Computed values

According to r2SCAN+rVV10 shifted to the HSE06 gap, C15H12BrFN2O4 (P1) has an index of refraction at 589 nm along a principal axis tilted 10° from b of 1.64, a refractive index at 589 nm in a direction 24° from the a axis of 1.83 and a n(589 nm) at 26° from c of 1.93. According to r2SCAN+rVV10 shifted to the HSE06 gap, Cs$_{2}$TcI$_{4}$Br$_{2}$ (C2/m, no. 12) has a refractive index at 589 nm in a direction 28° from the a axis of 2.41, a n(589 nm) at 44° from c of 2.69 and a b-axis refractive index at 589 nm of 3.34. At the r2SCAN+rVV10 shifted to the HSE06 gap level, Ag2SnTeS2 (Imm2) shows a RI at 589 nm (along a) of 3.04, a b-axis refractive index at 589 nm of 3.18 and a RI at 589 nm (along c) of 3.18. At the r2SCAN shifted to the HSE06 gap level, K$_{2}$BaOsO$_{4}$ (I$\bar{4}$m2, no. 119) shows a RI at 589 nm (polarization ⊥ c) of 2.17 and a RI at 589 nm (along c) of 1.95. According to r2SCAN shifted to the HSE06 gap, LiTlSrF$_{6}$ (P312, no. 149) has a RI at 589 nm (polarization ⊥ c) of 1.52 and a RI at 589 nm (along c) of 1.50. According to r2SCAN shifted to the HSE06 gap with spin–orbit coupling, Cs$_{2}$TlIBr$_{2}$ (I4/mmm, no. 139) has a RI at 589 nm (polarization ⊥ c) of 2.03 and a RI at 589 nm (along c) of 1.88. At the r2SCAN+U shifted to the HSE06 gap level, CaMnF$_{5}$ (C2/c, no. 15) shows a RI at 589 nm (along c) of 1.44, a b-axis refractive index at 589 nm of 1.49 and a RI (589 nm, ⊥ bc plane) of 1.52. According to r2SCAN+rVV10 shifted to the HSE06 gap, SrCa$_{2}$MgBr$_{8}$ (P2/m, no. 10) has a refractive index at 589 nm in a direction 19° from the a axis of 1.81, a n(589 nm) at 19° from c of 1.81 and a b-axis refractive index at 589 nm of 1.83. According to r2SCAN+rVV10 shifted to the HSE06 gap, C$_{5}$H$_{7}$ClN$_{2}$NiO$_{4}$ (Pna2$_{1}$, no. 33) has a RI at 589 nm (along a) of 1.82, a b-axis refractive index at 589 nm of 1.79 and a RI at 589 nm (along c) of 1.65. According to r2SCAN+rVV10 shifted to the HSE06 gap, C10H10N4O2 (C2/c) has a refractive index at 589 nm in a direction 23° from the a axis of 1.62, a b-axis refractive index at 589 nm of 1.84 and a n(589 nm) at 48° from c of 2.03. At the r2SCAN shifted to the HSE06 gap level, Rb$_{3}$(O$_{2}$)F$_{2}$ (Immm, no. 71) shows a RI at 589 nm (along a) of 1.42, a b-axis refractive index at 589 nm of 1.43 and a RI at 589 nm (along c) of 1.51. At the r2SCAN shifted to the HSE06 gap level, BeSiAsP (Cc) shows a n (λ = 589 nm, E nearly ⊥ bc) of 3.21, a b-axis refractive index at 589 nm of 3.24 and a n(589 nm) at 8° from c of 3.26. According to r2SCAN+U shifted to the HSE06 gap, CaBiFeO$_{5}$ (P2$_{1}$/c, no. 14) has a n (λ = 589 nm, E nearly ⊥ bc) of 2.01, a n(589 nm) at 4° from c of 2.09 and a b-axis refractive index at 589 nm of 2.23. At the r2SCAN shifted to the HSE06 gap level, BaGd$_{2}$Si$_{3}$O$_{10}$ (P2$_{1}$/m, no. 11) shows a b-axis refractive index at 589 nm of 1.72, a n(589 nm) at 42° from c of 1.74 and a refractive index at 589 nm in a direction 26° from the a axis of 1.75. At the r2SCAN+rVV10 shifted to the HSE06 gap level, MnScInSe$_{3}$ (Cmcm, no. 63) shows a RI at 589 nm (along a) of 3.66, a b-axis refractive index at 589 nm of 3.85 and a RI at 589 nm (along c) of 3.80. At the r2SCAN shifted to the HSE06 gap level, Ba$_{2}$MgRe$_{2}$N$_{6}$ (R$\bar{3}$m, no. 166) shows a RI at 589 nm (polarization ⊥ c) of 2.58 and a RI at 589 nm (along c) of 2.27.